{"formula": "trigonal Cd2 Cu1 Mg1 S4", "sg": "P3m1", "xc": "r2SCAN", "volume [Å³/atom]": 22.6}
{"formula": "orthorhombic Ge1 Mg1 Sb2", "sg": "Pna2_1", "case": "-0.5% (001) biaxial strain", "xc": "PBEsol", "calculated direct gap Eg,dir [eV]": 0.379}
{"formula": "monoclinic Al3 In2 N1 P4", "sg": "Cm", "xc": "PBEsol", "volume [Å³/atom]": 19.8}
{"formula": "orthorhombic C1 Ge1 Hf2", "sg": "Imm2", "xc": "MACE-MPA-0 (machine-learned potential)", "volume [Å³/atom]": 15.0}